Formula; System; Method; Remark; Site-projected s spin magnetisation (PAW sphere) [electrons]; p spin population ρp inside the atom's PAW sphere [electrons]; d component of the site-projected spin magnetisation (PAW sphere) [electrons]
amorphous InGaZnO4 of low density (5.24 g/cm³); "Zn atom (neighbours O at 1.89 and 1.95 Å; nearest metal Ga at 3.13 Å; 1.92 Å from the defect) with the most spin in its sphere at an O vacancy (charge +1; the missing O was bonded to 2 In and 1 Zn; nearest metals Zn at 1.9 Å, In at 2.3 Å, In at 2.5 Å, Ga at 3.1 Å and Ga at 3.8 Å)"; LAK on r2SCAN geometries; "a learned potential made the glass; this form is never the stable one in HSE06"; 0.124; 0.066; -0.004